When P on Si's site in beta-Si3N4 [P63/m] (net spin 1 μB at charge -2 and 0 μB at charge -3) is calculated with r2SCAN + one-dimensional multiphonon theory with HSE06 coupling (remark: it has rearranged away from the named sites; one charge is never the lowest (negative U); the repulsion is overstated; such values missed their lab check badly, and real capture can be far faster), the electron capture cross section by direct multiphonon emission at room temperature for the defect in charge state -2 is 1.2e-20 cm².
When the etch step (*O)Si(CH3)3 + HF(g) + NH3(g) → *OH + NH3(g) + SiF(CH3)3(g) (HF breaking the last Si-O back bond, with NH3 as the proton's relay) on hydroxylated α-cristobalite SiO2(101) (4.9 OH/nm², single silanols) (1.63 nm² surface cell) is calculated with HSE06-D3(BJ)//r2SCAN+rVV10, the calculated thin-slab energy gap before the reaction step, taking surface states into account is 6.76 eV, the slab HOMO energy vs. vacuum before the reaction step is -7.98 eV and the LUMO level of the slab before the etch step (E_vac = 0) is -1.21 eV.
When an O atom (bonded to 3 In and 1 Ga; 2.55 Å from the defect) at interstitial H (charge -1; as a hydroxyl; nearest metals Zn at 2.3 Å, In at 2.5 Å, In at 2.6 Å, In at 2.7 Å and In at 2.9 Å) in InGaZnO4 quenched into the amorphous state at 270 K ps⁻¹ is calculated with r2SCAN meta-GGA (remark: such values missed their lab check; a learned potential made the glass; metals trap two of the electrons, and in HSE06 such forms are almost never as stable as charge +1), the C_Q(¹⁷O) is 3.71 MHz and the asymmetry η_Q of the quadrupole coupling tensor is 0.89.
We ran PBEsol ΔSCF on r2SCAN+rVV10 geometries on an N atom (in H3N2; bonded to H and N, and to 2 Mo of the surface) of the adsorbed product of the step N2H4 → NHNH2* + H* (N2H4 dissociates at a bond to H) on bare Mo(110) slab (adsorption density 0.89 nm⁻²) (remark: the product may have lower forms) and found that its N 1s XPS peak position on a Fermi-referenced binding-energy scale calibrated with one measured line is 399.40 eV.